Computed values

B2 VRu [Pm-3m], Hf substituting for Ru, 25% Hf | WC | density of states N(E) averaged over approximately E_F ± 0.4 eV: 0.847 states/eV per atom
Na2CdBr4 [Cmmm, orthorhombic] | PET-OMAD-S (machine-learned potential) | arithmetic mean of the Voigt and Reuss shear moduli: 7.82 GPa | Young's modulus (Voigt–Reuss–Hill average): 19.82 GPa | VRH Poisson's ratio: 0.267 | longitudinal acoustic velocity (polycrystalline average): 2.516 km s⁻¹ | shear sound speed (polycrystalline): 1.419 km s⁻¹ | Debye temperature from elastic wave velocities: 152.7 K
CaAg2In, film, in (10-10) orientation,, ~8 Å thick, indexed on the ordered crystal's axes | GGA-PBEsol | a: 4.746 Å | unit cell dimension b: 9.011 Å | mean nearest-neighbour distance: 2.865 Å | separation of the outermost nuclei along the surface normal: 6.556 Å
Cd2OS [Pmmn, orthorhombic] | MVS | calculated E_g: 1.2 eV
Au4ZnHgGe2S8 [Pm] | r²SCAN (remark: doubtful) | directional harmonic mean hole mass ⟨1/m_h*⟩⁻¹: 0.699 m_e
Ga2Al2NP3 (010) [Cm, monoclinic], film thickness 3.7 Å | HISS | calculated E_g: 3.6 eV
Sc4ZrN5 (010) [Immm, orthorhombic], film thickness 4.5 Å | GGA-PBEsol | E_surf: 1.5 J m⁻²
InGaP2 [Cmmm, orthorhombic] | HSE | B_0: 71 GPa
Sr2PbGe2 [Cmmm, orthorhombic] | MVS | density of states N(E) averaged over approximately E_F ± 0.4 eV: 0.311 states/eV per atom
Mo2SeTe3 [P1], I substituting for Se (site 1 of 2), 1 in 4 | MACE-MPA-0 (machine-learned potential) (remark: doubtful: it includes the strain energy of another functional's geometry) | substitution energy E_sub: 0.9 eV
hexagonal digallium trisulfide [P61, hexagonal], Bi atom occupying a S lattice site (site 3 of 3), site fraction 1/18 | DD-RSH-CAM | calculated largest E_g near the Fermi energy: 1.448 eV | calculated highest occupied to lowest unoccupied eigenvalue gap: 1.448 eV | net spin magnetic moment per cell: 1 μB | maximum local spin moment: 0.304 μB; vs observed: undoped Ga2S3 (α): band gap 3.42 eV (77 K, transmission and reflectivity)
Ca3Ir2B [C2/c] | MACE-MPA-0 (machine-learned potential) | average volume per atom: 22 A^3/atom